{"formula": "Ca3PdAl3Ge2", "sg": "P-62m", "xc": "r²SCAN", "magnitude of e²qQ/h at the Al site [MHz]": 6.71, "highest pure quadrupole resonance frequency of aluminum [MHz]": 1.97, "principal EFG component V_zz at the Ge site [×10²¹ V/m²]": -14.1, "(V_xx − V_yy)/V_zz at the Ge site": 0.00, "magnitude of e²qQ/h at the Ge site [MHz]": 66.6, "highest pure quadrupole resonance frequency of germanium [MHz]": 11.1}
{"formula": "orthorhombic Cu₂Mn₂O₇", "sg": "Fdd2", "xc": "r2SCAN+U", "magnitude of e²qQ/h at the Mn site [MHz]": 19.6, "highest pure quadrupole resonance frequency of manganese [MHz]": 5.74}
{"formula": "monoclinic NaCaSiO₃(OH)", "sg": "P2₁", "xc": "r²SCAN", "magnitude of e²qQ/h at the Ca site [MHz]": 1.87, "highest pure quadrupole resonance frequency of calcium [MHz]": 0.400, "principal EFG component V_zz at the H site [×10²¹ V/m²]": 1.86, "(V_xx − V_yy)/V_zz at the H site": 0.14, "magnitude of e²qQ/h at the H site [MHz]": 0.129, "highest pure quadrupole resonance frequency of hydrogen [MHz]": 0.101}
{"formula": "monoclinic TiNb₄Al", "sg": "P2₁/m", "xc": "r²SCAN", "magnitude of e²qQ/h at the Al site [MHz]": 1.87, "highest pure quadrupole resonance frequency of aluminum [MHz]": 0.540}
{"formula": "orthorhombic CaCu₂Al₁₀", "sg": "Fmmm", "xc": "r²SCAN", "magnitude of e²qQ/h at the Cu site [MHz]": 10.5, "highest pure quadrupole resonance frequency of copper [MHz]": 5.46}
{"formula": "monoclinic Mg₈InGa₂", "sg": "C2/m", "xc": "r²SCAN", "magnitude of e²qQ/h at the Ga site [MHz]": 10.8, "highest pure quadrupole resonance frequency of gallium [MHz]": 5.88}
{"formula": "InGaTiF6", "sg": "C2", "xc": "r2SCAN+U", "magnitude of e²qQ/h at the Ga site [MHz]": 31.1, "highest pure quadrupole resonance frequency of gallium [MHz]": 15.8, "principal EFG component V_zz at the Ti site [×10²¹ V/m²]": 1.91, "(V_xx − V_yy)/V_zz at the Ti site": 0.32, "magnitude of e²qQ/h at the Ti site [MHz]": 11.4, "highest pure quadrupole resonance frequency of titanium [MHz]": 2.42}
{"formula": "MgCoAl5", "sg": "P4/mmm", "xc": "r²SCAN", "magnitude of e²qQ/h at the Co site [MHz]": 18.1, "highest pure quadrupole resonance frequency of cobalt [MHz]": 3.87}
{"formula": "tetragonal NaBiWMoO₈", "sg": "I4̄", "xc": "r²SCAN", "magnitude of e²qQ/h at the Mo site [MHz]": 5.20, "highest pure quadrupole resonance frequency of molybdenum [MHz]": 1.56}
{"formula": "Cs2Rb2ZnBi2", "sg": "R-3m", "xc": "r2SCAN+rVV10", "magnitude of e²qQ/h at the Rb site [MHz]": 15.4, "highest pure quadrupole resonance frequency of rubidium [MHz]": 7.71, "principal EFG component V_zz at the Zn site [×10²¹ V/m²]": -13.4, "(V_xx − V_yy)/V_zz at the Zn site": 0.00, "magnitude of e²qQ/h at the Zn site [MHz]": 39.4, "highest pure quadrupole resonance frequency of zinc [MHz]": 11.8}
{"formula": "orthorhombic CaYAgTe₂S", "sg": "Cmcm", "xc": "r2SCAN+rVV10", "magnitude of e²qQ/h at the S site [MHz]": 6.87, "highest pure quadrupole resonance frequency of sulfur [MHz]": 3.97}
{"formula": "hexagonal La₃Ni₂RhSn₃", "sg": "P6̄2m", "xc": "r²SCAN", "magnitude of e²qQ/h at the Ni site [MHz]": 37.9, "highest pure quadrupole resonance frequency of nickel [MHz]": 18.9, "principal EFG component V_zz at the Rh site [×10²¹ V/m²]": 3.35, "(V_xx − V_yy)/V_zz at the Rh site": 0.00, "principal EFG component V_zz at the Sn site [×10²¹ V/m²]": 9.49, "(V_xx − V_yy)/V_zz at the Sn site": 0.80}